[r2SCAN+rVV10] bare CoSi2(111), ending in a Si-Co-Si trilayer, surface Si atom (bonded to 3 Co and Si, and to Si of the adsorbate; level with the adsorbate-free surface's top heavy atom) beside intact adsorbed SiF2, coverage 0.91 per nm²: shortest Si-Co bond distance = 2.23 Å, longest Si–Co bond length = 2.38 Å, silicon–silicon bond length = 2.56 Å, d(Si–Si) to the adsorbate = 2.40 Å